Simulation summary

Ir$_4$La$_2$MgSi$_3$ in C222, Ni dopant on an Ir site (site 2 of 3), 1 of 12 replaced by r2SCAN meta-GGA -> ΔE$_{sub}$ 1.22 eV
Te$_2$V$_3$ in I4/mmm, two-dimensional structure, 1 ML by HISS+SOC -> density of electronic states g(E) within roughly 0.2 eV on either side of the Fermi level 0.377 states/eV per atom
Pt$_4$Rh$_4$Ru in I4/mmm by PET-OMat-S (machine-learned potential) -> E$_f$ -0.03 eV atom⁻¹
FeGeMn in Cmcm by DFT (PBEsol) -> mean atomic volume 11.7 Å³/atom